{"formula": "α-ditantalum carbide", "case": "pressurized to 6 GPa", "xc": "GGA-PBE", "DOS within ~0.2 eV of EF [states/eV per atom]": 0.230, "average vF [10⁵ m/s]": 4.523}
{"formula": "tetragonal TaIrNiAl", "sg": "P4mm", "xc": "GGA-PBEsol", "E_form [eV per atom]": -0.6}